Simulation summary

| formula | symmetry | method | remark | result |
|---|---|---|---|---|
| Cs3 O2 S2 Ta1 | Imm2, #44 | DFT (r2SCAN) | without LO-TO splitting | top zone-centre optical mode 840 1/cm |
| Cu1 In1 S1 Se1 | I2₁2₁2₁, #24 | hybrid DFT (HSE06) | - | volume 23.1 Å³ per atom |